First-principles data

Calculations on Ge in Ia-3 (-3% biaxial strain in the (111) plane) with GGA-PBE yield a DOS near EF (about ±0.2 eV) of 0.210 states/eV per atom, a strain energy per atom of 15.50 meV atom⁻¹ and a mean in-plane stress (negative in compression) of -3.820 GPa. With LDA, we obtain for La₂RuAlO₆ in No. 87 ((001) in-plane biaxial strain of -1%) a DOS near EF (about ±0.2 eV) of 0.460 states/eV per atom, a spin polarisation in the vicinity of the Fermi level of -70.77 % and a maximum site-projected spin moment of 0.697 μB. With rev-vdW-DF2, we obtain for CuSn₂ in No. 65 (fixed CuIn₂ cell) a DOS near EF (about ±0.2 eV) of 0.391 states/eV per atom. With rSCAN, we obtain for lithium-intercalated graphite (LiC₆) a DOS near EF (about ±0.2 eV) of 0.151 states/eV per atom.